Simulation summary

r2SCAN meta-GGA run on In₅AlP₄As₂ in Cm finished: orientationally averaged effective hole mass (harmonic average) = 0.182 m_e
WC run on TaSiC₂ in P6₃mc finished: DOS near E_F (about ±0.2 eV) = 0.344 states/eV per atom
r²SCAN+D3(BJ) run on beta-diindium triselenide finished: D_calc = 6.089 g/cm3, nearest-neighbor distance averaged over all atoms = 2.704 Å, a-axis lattice constant = 3.960 Å, lattice parameter c = 28.10 Å, average first-shell bond length around the Se site = 2.794 Å [experiment: a = 4.025, c = 28.762 Å (α (rhombohedral, R)); In2Se3 (P63/mmc): density 5.67 g/cm³]
r²SCAN+rVV10 run on Mo4SSe3Te4 in Pm, -1.6% uniaxial strain along [010] finished: ΔE vs. the undeformed cell = 2.895 meV/atom, uniaxial stress (tension positive) = -2.496 GPa